Calculated properties

With scalar-relativistic r²SCAN, we obtain for the carbon–antimony neutral-atom pair in isolation (lowest state found, φ defined by V(r) = (Z_1Z_2e²/4πε_0r)φ(r)) (remark: not checked against measurements) an interatomic screening function at 1.1 Å separation of 0.00859, an interatomic screening function at 1.2 Å separation of 0.00553, an interatomic screening function at 1.3 Å separation of 0.00319, an interatomic screening function at 1.4 Å separation of 0.00146, an interatomic screening function at 1.5 Å separation of 0.000239 and an interatomic screening function at 1.6 Å separation of -0.000584.

Calculations on an isolated pair of neutral Li and K atoms (lowest electronic state found, the interaction energy over the bare nuclei's repulsion) with scalar-relativistic r²SCAN (remark: not checked against measurements) yield an interatomic screening function at 0.05 Å separation of 0.709, an interatomic screening function at 0.07 Å separation of 0.633, an interatomic screening function at 0.1 Å separation of 0.539, an interatomic screening function at 0.125 Å separation of 0.476, an interatomic screening function at 0.15 Å separation of 0.425 and an interatomic screening function at 0.2 Å separation of 0.349.

With scalar-relativistic r²SCAN, we obtain for the beryllium–cesium neutral-atom pair in isolation (lowest state found, φ defined by V(r) = (Z_1Z_2e²/4πε_0r)φ(r)) (remark: not checked against measurements) an interatomic screening function at 0.4 Å separation of 0.114, an interatomic screening function at 0.45 Å separation of 0.0965, an interatomic screening function at 0.5 Å separation of 0.0818, an interatomic screening function at 0.6 Å separation of 0.0586, an interatomic screening function at 0.7 Å separation of 0.0426 and an interatomic screening function at 0.8 Å separation of 0.0319.

Calculations on the helium–magnesium neutral-atom pair in isolation (lowest state found, φ defined by V(r) = (Z_1Z_2e²/4πε_0r)φ(r)) with scalar-relativistic r²SCAN (remark: not checked against measurements) yield an interatomic screening function at 1.2 Å separation of 0.0175, an interatomic screening function at 1.3 Å separation of 0.0135, an interatomic screening function at 1.4 Å separation of 0.0108, an interatomic screening function at 1.5 Å separation of 0.00881, an interatomic screening function at 1.6 Å separation of 0.00739 and an interatomic screening function at 1.8 Å separation of 0.00546.

Calculations on an isolated pair of neutral Cd and Ba atoms (lowest electronic state found, the interaction energy over the bare nuclei's repulsion) with scalar-relativistic r²SCAN (remark: not checked against measurements) yield an interatomic screening function at 0.35 Å separation of 0.0872, an interatomic screening function at 0.4 Å separation of 0.0697, an interatomic screening function at 0.45 Å separation of 0.0565, an interatomic screening function at 0.5 Å separation of 0.0463, an interatomic screening function at 0.6 Å separation of 0.0310 and an interatomic screening function at 0.7 Å separation of 0.0213.

Calculations on the sodium–silicon neutral-atom pair in isolation (lowest state found, φ defined by V(r) = (Z_1Z_2e²/4πε_0r)φ(r)) with scalar-relativistic r²SCAN (remark: not checked against measurements) yield an interatomic screening function at 0.1 Å separation of 0.516, an interatomic screening function at 0.125 Å separation of 0.453, an interatomic screening function at 0.15 Å separation of 0.402, an interatomic screening function at 0.2 Å separation of 0.319, an interatomic screening function at 0.25 Å separation of 0.252 and an interatomic screening function at 0.3 Å separation of 0.200.

With scalar-relativistic r²SCAN, we obtain for the magnesium–silicon neutral-atom pair in isolation (lowest state found, φ defined by V(r) = (Z_1Z_2e²/4πε_0r)φ(r)) (remark: not checked against measurements) an interatomic screening function at 2.4 Å separation of -0.00127.

Calculations on an isolated pair of neutral K and Cd atoms (lowest electronic state found, the interaction energy over the bare nuclei's repulsion) with scalar-relativistic r²SCAN (remark: not checked against measurements) yield an interatomic screening function at 0.6 Å separation of 0.0436, an interatomic screening function at 0.7 Å separation of 0.0298, an interatomic screening function at 0.8 Å separation of 0.0204, an interatomic screening function at 0.9 Å separation of 0.0144, an interatomic screening function at 1 Å separation of 0.0105 and an interatomic screening function at 1.1 Å separation of 0.00775.